Simulation summary

crystal & space group & system & functional & remark & result \\
\hline
homoepitaxial Ru adatom at the A step of Ru(0001) (square microfacet, Bi in every third edge site) & - & - & transition-state theory on r2SCAN+rVV10 with PBEsol's prefactor & this method missed its lab check on barriers; the adatom is metastable, as it's lower once it enters or rearranges the surface; functionals disagree on its spin; the slab's magnetism may be an artefact; the added element's arrangement is assumed & rate per path of descending the step by a hop (25 °C) 0.33 s⁻¹; rate per path of descending the step by a hop (100 °C) 140 s⁻¹; rate per path of descending the step by a hop (250 °C) 140000 s⁻¹; rate per path of descending the step by a hop (400 °C) 6.3e+06 s⁻¹ \\
gaseous GaMe2(NHtBu) & - & name: (tert-butylamido)dimethylgallium & ωB97M-V//ωB97X-D3(BJ) & - & change in the cation's energy on relaxing from the neutral's geometry -0.56 eV \\
x = 1.75 composition of a-SiOₓ modeled by Si₄₀O₇₀ & - & one Ar atom, at one cell's bottleneck, in a ring of 7 Si and 7 O atoms, centred 1.96 Å from the nearest atom of the undisturbed glass, closest contact Ar to O 2.60 Å & r2SCAN on r2SCAN+rVV10 geometries & not checked against measurements; the glass is a bond-switching model & barrier to permeation (highest point of the easiest path through the glass, relative to the free gas) 1.39 eV; barrier to diffusion (highest point of the easiest path through the glass, relative to the lowest site) 1.48 eV \\
the gas-phase reaction MoOF4 + NH3 → MoOF3(NH2) + HF & - & - & ωB97M(2)//PBE0-D3(BJ) & not checked against measurements; the barrier from the reactants' complex may be much higher & activation enthalpy at 298 K (one step, from separated reactants) 75.7 kJ/mol \\
amorphous SiO2 on monolayer MoS2 & - & O dangling bond (backed by one Si) (charge -1; 0.7 Å into the amorphous SiO2 from the interface; nearest its centre are O at 0.0 Å, Si at 1.5 Å and O at 2.7 Å) in a stack & PBEsol on HSE06+D3(BJ) geometries & atoms' shifts narrowly missed their lab check; one small model of the interface & initial-state O 1s binding-energy shift caused by the defect (one atom 0.0 Å from the defect's centre) -3.25 eV; initial-state Si 2p binding-energy shift caused by the defect (one atom 1.5 Å from the defect's centre) -1.90 eV; initial-state O 1s binding-energy shift caused by the defect (mean over 3 atoms 2.7 Å from the defect's centre) -1.17 eV; initial-state S 2p binding-energy shift caused by the defect (one atom 2.7 Å from the defect's centre) -0.44 eV; initial-state S 2p binding-energy shift caused by the defect (one atom 2.8 Å from the defect's centre) -0.57 eV; initial-state S 2p binding-energy shift caused by the defect (one atom 3.4 Å from the defect's centre) -0.43 eV \\
fluorine substituting for oxygen in amorphous indium gallium zinc oxide (In:Ga:Zn = 3:1:2) & - & - & HSE06 (relaxed in HSE06) & a learned potential made the glass; not checked against measurements; some sites trap no further electrons; some of its traps are shallow in r2SCAN, and may ionise in a larger cell & standard deviation over sites of the transition level (+1/-1) 0.32 eV \\
amorphous InGaZnO₄ with a low mass density of 5.24 g cm⁻³ & - & O atom (bonded to 2 Ga and 1 Zn; 2.88 Å from the defect) at interstitial H (charge -1; as H on metal; nearest metals Ga at 1.6 Å, Zn at 2.4 Å, Zn at 2.4 Å, Zn at 2.8 Å and In at 3.0 Å) & HSE06 on r2SCAN geometries & such values missed their lab check; a learned potential made the glass; usually not the lowest form at this charge & quadrupole coupling C_Q of ¹⁷O 4.16 MHz \\
reaction Ni(Me-amd)2(g) + 2 SiH3N(CH3)2(g) → NiSi2(s) + 2 HMe-amd(g) + 2 CH3NCH2(g) + 3 H2(g) & - & HMe-amd: N,N'-dimethylacetamidine, Me-amd: N,N'-dimethylacetamidinate & ωB97M(2) with measured sublimation enthalpies and rev-vdW-DF2's formation energy of the solid & the same calculation in ωB97M-V missed its lab check & reaction enthalpy at 298 K 0.84 eV \\
rupture of the Ga–N bond of Ga(OH)₂(H₂O)-NHGa(OH)₂(H₂O) (a molecular model of GaN) on attack by acetic acid in water & - & 3 further explicit waters, etchant at 1 mol/L, a path on which the metal first binds the new group & ωB97M-V/C-PCM//B3LYP-D4 & this method missed its lab check; includes the metal's uptake of water; the metal may hold too few waters; forms with a further bridge, which can be much lower, were left out & Gibbs energy of the reactant complex relative to the separated reactants (25 °C) -3.2 kJ/mol; Gibbs energy of the first transition state relative to the separated reactants (Ga-O forms and H transfer, 25 °C) 12.8 kJ/mol; Gibbs energy of the intermediate relative to the separated reactants (with the bond whole and a new group other than water on the metal, 25 °C) -3.9 kJ/mol; Gibbs energy of the second transition state relative to the separated reactants (Ga-N breaks, 25 °C) 26.2 kJ/mol; Gibbs energy of the product complex relative to the separated reactants (25 °C) -36.5 kJ/mol \\
amorphous In-Ga-Zn oxide (In:Ga:Zn = 4:1:1) & - & O atom (of a hydroxyl; neighbours Ga at 1.96 Å (which has 4 O), In at 2.28 Å (5 O), In at 2.35 Å (5 O); H at 0.972 Å; 0.97 Å from the defect) at interstitial H (charge +1; as a hydroxyl; nearest metals Ga at 2.4 Å, In at 2.7 Å, In at 2.7 Å, Ga at 2.9 Å and Ga at 3.1 Å), 1 eV broadening, energy scale calibrated to ZnO's measured peak & r2SCAN with a full core hole & not checked against measurements; a learned potential made the glass & peak cross-section of the O K-edge absorption (1st of 2 peaks) 1.61 Mb; peak cross-section of the O K-edge absorption (2nd of 2 peaks) 1.04 Mb \\
scission of surface-bound RhCl(CO) into surface-bound RhCl and CO on Rh(111) predosed with O to 7.9 atoms/nm² & - & 1.01 nm² cell & optB88-vdW//rev-vdW-DF2 & the same calculation in rev-vdW-DF2 missed its lab check on clean surfaces' barriers; the barrier may be too high, as the path starts above the reactants' lowest state; the layer rearranges into a higher form than its reference, and a lower one may exist; the search may have missed a lower arrangement of the layer & energy of the transition state less that on the clean surface, both relative to the gas 2.17 eV \\
one added water molecule (whole or as two hydroxyls) in amorphous In-Ga oxide (In:Ga = 1:1) & - & charge 0, as two hydroxyls, with O bonded to Ga at 1.87 Å, In at 2.08 Å, and O bonded to Ga at 2.03 Å, In at 2.17 Å & r2SCAN & a learned potential made the glass & highest harmonic wavenumber of the defect's atoms, with the host held 3744 cm-1; mean Bader charge of that O -1.29 e \\
an adlayer of OH on Ru/Si-terminated CsCl-type RuSi(110) & - & 0.97 nm² cell & r2SCAN+rVV10//rev-vdW-DF2 & not checked against measurements & mean formation energy per adsorbate (1.0 per nm², against H2O(g) and H2(g)) -0.41 eV; mean formation energy per adsorbate (4.1 per nm², against H2O(g) and H2(g)) -0.47 eV; mean formation energy per adsorbate (6.2 per nm², against H2O(g) and H2(g)) -0.52 eV; mean formation energy per adsorbate (8.2 per nm², against H2O(g) and H2(g)) -0.52 eV; mean formation energy per adsorbate (10.3 per nm², against H2O(g) and H2(g)) -0.48 eV \\
Ru single atom on free-standing 1L 1T-PtSe₂ with one V_Pt & - & where it lands from above & r2SCAN+rVV10 & - & Bader charge of Ru 0.31 e; Hirshfeld moment of Ru 0.00 μB; net spin moment 0 μB; shortest Ru-Se distance 2.27 Å; shortest Ru-Pt distance 2.64 Å \\
iPrOH adsorbed on Si(100)-(2×1), with one OH and one H on each dimer, and every OH on the same side of the row & - & coverage 0.85 per nm², intact & r2SCAN+rVV10 & - & deformation energy of the surface 0.08 eV; deformation energy of the adsorbate 0.01 eV; interaction energy of the deformed adsorbate and surface -0.94 eV; nonlocal dispersion term of the adsorption energy -0.22 eV \\
sinoite (disilicon dinitride oxide) & - & point defect v_Si, charge -3, spin 1/2, about C1 symmetry, nucleus: N with 2 Si at 1.63 to 1.64 Å, 2.77 Å from the atom with the most spin & HSE06 & - & principal ¹⁴N hyperfine value (smallest in size) 24.1 MHz; principal ¹⁴N hyperfine value (middle in size) 24.5 MHz; principal ¹⁴N hyperfine value (largest in size) 50.9 MHz; core-polarization part of the isotropic ¹⁴N hyperfine coupling -8.36 MHz \\
monoclinic HfO2 & P21/c & La on Hf's site, net spin 1 μB at charge 0 and 0 μB at charge -1 & r2SCAN & - & mass-weighted displacement ΔQ between the charge states (0/-1) 3.23 amu^½ Å; largest displacement of an atom between the charge states (0/-1) 0.20 Å \\
amorphous SiO₂ with 4.1 OH per 100 Å² of surface & - & reaction O-H* + SiHCl3 → O-SiCl3* + H2, 1.45 nm² cell, gas at 10 Pa & transition-state theory on optB88-vdW//r2SCAN+rVV10 & r2SCAN+rVV10 missed its lab check on sticking probabilities; one patch of a glass that a learned potential made; the slab has a lower form; with estimated vibrations & log10 of the rate constant of the reaction from the adsorbed state in s⁻¹ (250 °C) -2.6 \\
bcc Mo(110) / 1 atomic plane of hcp Ti(0001) / bcc Mo(110) junction & - & listed from the bottom up, matched at 15:14:15 surface cells, strained by up to 0.9%, close-packed rows parallel & PBEsol + Landauer transport & the same calculation in r2SCAN missed its lab check on sharp joins of pure metals; an idealized interface; a layer is distorted or partly rebuilt & specific resistance 0.685 fΩ m²; mean electron reflection probability 45.0 %; Landauer conductance per area 0.6572 ×10¹⁵ S/m² \\
MoP & P-6m2 & free-standing 1.12 nm thick (10-10) film, 8 atomic layers, unlike faces with the top one P-terminated, with 9.7 Cl atoms/nm² adsorbed in an ordered layer on the top face & PBEsol on rescaled r2SCAN geometries & - & density of states at the Fermi level (per atom of the conductor) 0.546 states/(eV atom) \\
rutile GeO2 & P42/mnm & vacancy of O, charge 0, atom: O with 3 Ge at 1.81 to 1.89 Å, 3.9 Å from the defect & HSE06 ΔSCF on r2SCAN geometries & such values missed their lab check & core-level O 1s binding-energy shift (relative to the perfect crystal) 0.44 eV \\
wurtzite aluminum nitride & - & point defect N_Al, charge -1, spin 1/2, about Cs symmetry, nucleus: Al with 4 N at 1.89 to 1.90 Å, 5.89 Å from the atom with the most spin, mean of 2 alike & PBEsol on HSE06 geometries & - & quadrupole coupling eQVzz/h of ²⁷Al 1.73 MHz; net spin on the atom (in its Voronoi cell) 0.001 electrons \\
elementary step CCHCC* + * → CHC* + C2* on W(110) & - & - & r2SCAN+rVV10//rev-vdW-DF2 & the same calculation in rev-vdW-DF2 missed its lab check & activation barrier from the adsorbed reactant 0.16 eV \\
amorphous TiO₂ (4.1 OH/nm²) after the reaction Mo(CO)₆ → Mo(CO)₅* + CO & - & reaction Mo(CO)5* + H2 → Mo(CO)5(H2) (which leaves the surface), 1.46 nm² cell, gas at 10 Pa & transition-state theory on ωB97M-V//r2SCAN+rVV10 & not checked against measurements; one patch of a glass that a learned potential made & log10 of the net rate per site in s⁻¹, ignoring competing reactions (150 °C) -4.5; log10 of the net rate per site in s⁻¹, ignoring competing reactions (250 °C) -2.9; log10 of the net rate per site in s⁻¹, ignoring competing reactions (350 °C) -1.8; log10 of the net rate per site in s⁻¹, ignoring competing reactions (450 °C) -0.9 \\